Simulation summary

F on O's site in alpha-quartz GeO2 (space group P3121) (net spin 0 μB at charge +1 and 1 μB at charge 0) was studied in HISS (remark: one charge is never the lowest (negative U); such values missed their lab check), where its optical ionization energy (vertical) for electron detrapping from charge 0 equals 4.09 eV and its Eem^vert (h⁺ capture, initial q = 0) equals 2.83 eV.
A substitutional germanium atom paired with the fluorine interstitial in diamond cubic elemental silicon (overall spin moment 1 μB when the defect charge is 0, 0 μB when it is -1, metastable arrangement when it is -1) was studied in DD-r2SCAN (remark: one charge is never the lowest (negative U); it has rearranged away from the named sites; the pair isn't bound at some charges; one charge would lose its carrier to a band; such values missed their lab check), where its optical ionization energy (vertical) for electron detrapping from charge -1 equals 0.14 eV and its Eem^vert (h⁺ capture, initial q = -1) equals 1.00 eV.
O on N's site next to interstitial H in wurtzite GaN (space group P63mc) (net spin 0 μB at charge +2 and 1 μB at charge +1, in a metastable form at charge +2) was studied in DD-r2SCAN (remark: one charge is never the lowest (negative U); the pair isn't bound at some charges; such values missed their lab check), where its optical ionization energy (vertical) for electron detrapping from charge +1 equals 1.78 eV and its Eem^vert (h⁺ capture, initial q = +1) equals 1.91 eV.
Si on Hf's site next to W on Hf's site in monoclinic HfO2 (space group P21/c) (net spin 1 μB at charge -1 and 2 μB at charge -2, in a metastable form at charge -2) was studied in HSE06 hybrid DFT (remark: may be a broken-symmetry spin state; such energies were too low in their lab check), where its optical ionization energy (vertical) for electron detrapping from charge -2 equals 1.87 eV.
Tc on Ti's site in tetragonal SrTiO3 (space group I4/mcm) (net spin 3 μB at charge 0 and 2 μB at charge -1) was studied in r2SCAN meta-GGA (remark: one charge would lose its carrier to a band; depends on the cell's size; may include a distortion of the host itself; such energies were too low in their lab check), where its optical ionization energy (vertical) for electron detrapping from charge -1 equals 0.30 eV and its Eem^vert (h⁺ capture, initial q = -1) equals 2.01 eV.
Within HSE06 hybrid DFT, a vacancy of Ti in anatase TiO2 (space group I41/amd) (net spin 1 μB at charge -1 and 0 μB at charge -2, in a metastable form at charge -1) (remark: one charge is never the lowest (negative U); such energies were too low in their lab check) is found to have an optical ionization energy (vertical) for electron detrapping from charge -2 of 3.50 eV.
Within HSE06 hybrid DFT, interstitial H in wurtzite BeO (space group P63mc) (net spin 0 μB at charge +1 and 1 μB at charge 0, in a metastable form at charge +1) (remark: one charge is never the lowest (negative U); such energies were too low in their lab check) is found to have an optical ionization energy (vertical) for electron detrapping from charge 0 of 7.76 eV and an Eem^vert (h⁺ capture, initial q = 0) of 1.81 eV.
Within r2SCAN meta-GGA, germanium replacing aluminum paired with an oxygen vacancy in alpha-aluminum(III) oxide (space group R-3c) (N↑ − N↓ equivalent to 0 μB at q = -1 and 1 μB at q = -2) (remark: a lower electronic state was found; such energies were too low in their lab check) is found to have an optical ionization energy (vertical) for electron detrapping from charge -2 of 2.93 eV and an Eem^vert (h⁺ capture, initial q = -2) of 4.22 eV.
Chromium replacing lanthanum in hexagonal lanthanum sesquioxide (N↑ − N↓ equivalent to 1 μB at q = +4 and 0 μB at q = +3) was studied in r2SCAN meta-GGA (remark: one charge would lose its carrier to a band; the host also self-traps holes; such energies were too low in their lab check), where its vertical valence-band-to-defect transition energy, initial charge +4 equals 0.45 eV.
Within HSE06 hybrid DFT, fluorine replacing oxygen in cubic scandium sesquioxide (N↑ − N↓ equivalent to 1 μB at q = 0 and 0 μB at q = -1) (remark: such energies were too low in their lab check) is found to have an optical ionization energy (vertical) for electron detrapping from charge -1 of 1.32 eV and an Eem^vert (h⁺ capture, initial q = -1) of 4.39 eV.
Within HSE06 hybrid DFT, hafnium replacing indium paired with an oxygen vacancy in bixbyite diindium trioxide (In site, CN = 6 (O), d_avg = 2.19 Å, M = 0 μB (q = +3), 1 μB (q = +2)) (remark: the pair isn't bound at some charges; such energies were too low in their lab check) is found to have an optical ionization energy (vertical) for electron detrapping from charge +2 of 0.96 eV.
Within HSE06 hybrid DFT, Fe on Zr's site in monoclinic ZrO2 (space group P21/c) (net spin 4 μB at charge 0 and 5 μB at charge -1) (remark: the spin is unsure; the host also self-traps holes; such energies were too low in their lab check) is found to have a vertical valence-band-to-defect transition energy, initial charge 0 of 2.04 eV.
Within r2SCAN meta-GGA, carbon replacing oxygen in rutile tin(IV) oxide (N↑ − N↓ equivalent to 0 μB at q = 0 and 1 μB at q = -1) (remark: one charge is never the lowest (negative U); a lower electronic state was found; such energies were too low in their lab check) is found to have an optical ionization energy (vertical) for electron detrapping from charge -1 of 1.30 eV and an Eem^vert (h⁺ capture, initial q = -1) of 0.48 eV.
Li on Zn's site next to N on O's site in InGaZnO4 (space group P2/m) (with its cations ordered, on the O site with 2 Ga + 2 Zn neighbours at a mean 2.03 Å, net spin 1 μB at charge -1 and 0 μB at charge -2) was studied in HISS (remark: the pair isn't bound at some charges; such values missed their lab check), where its optical ionization energy (vertical) for electron detrapping from charge -2 equals 2.23 eV and its Eem^vert (h⁺ capture, initial q = -2) equals 1.82 eV.
Within DD-r2SCAN, sulfur replacing carbon paired with the nitrogen interstitial in 4H-carborundum (h configuration on the C sublattice, M(q = 0) = 1 μ_B, M(q = -1) = 0 μ_B, with the q = -1 state metastable) (remark: one charge is never the lowest (negative U); such values missed their lab check) is found to have an optical ionization energy (vertical) for electron detrapping from charge -1 of 0.62 eV and an Eem^vert (h⁺ capture, initial q = -1) of 2.88 eV.
Within DD-r2SCAN, magnesium replacing hafnium paired with the hydrogen interstitial in ordered Hf0.5Zr0.5O2 (space group Pc) (overall spin moment 1 μB when the defect charge is 0, 0 μB when it is -1, metastable arrangement when it is 0) (remark: one charge is never the lowest (negative U); the host also self-traps holes; such values missed their lab check) is found to have a vertical valence-band-to-defect transition energy, initial charge 0 of 2.90 eV.
Within r2SCAN meta-GGA, carbon replacing silicon in β-trisilicon tetranitride (N↑ − N↓ equivalent to 1 μB at q = -1 and 0 μB at q = -2) (remark: one charge is never the lowest (negative U); such energies were too low in their lab check) is found to have an optical ionization energy (vertical) for electron detrapping from charge -2 of 3.32 eV and an Eem^vert (h⁺ capture, initial q = -2) of 1.67 eV.
Nitrogen replacing oxygen paired with a gallium vacancy in monoclinic gallium sesquioxide (CN(Ga site) = 4 O at 1.84 Å on average, CN(O site) = 3 Ga at 1.87 Å on average, total moment 0 μ_B in the +2 charge state and 1 μ_B in the +1 charge state) was studied in HSE06 hybrid DFT (remark: one charge is never the lowest (negative U); the same atoms are lower as another defect; it has rearranged away from the named sites; such energies were too low in their lab check), where its optical ionization energy (vertical) for electron detrapping from charge +1 equals 3.23 eV.